First-principles data

[rev-vdW-DF2] reaction Ir(EtCp)(chd)* + H* → Ir(chd)* + EtCpH* on Ir(100), EtCpH: 1-ethylcyclopentadiene, chd: 1,3-cyclohexadiene (remark: this method missed its lab check; an adsorbed state has a lower form, perhaps behind a barrier; only an estimate, as no saddle converged): energy barrier measured from the isolated adsorbed reactants = 0.13 eV
[r2SCAN+rVV10//rev-vdW-DF2] reaction Ru(C2H5)Cp(CO)2* + O* → Ru(cyclo[CCHCHCHCH])(C2H5)(CO)2* + OH* on Ru(0001) precovered with 7.5 O per nm², surface cell area 1.59 nm² (remark: the same calculation in rev-vdW-DF2 missed its lab check on clean surfaces' barriers; an adsorbed state may be short-lived): energy barrier measured from the isolated adsorbed reactants = 0.84 eV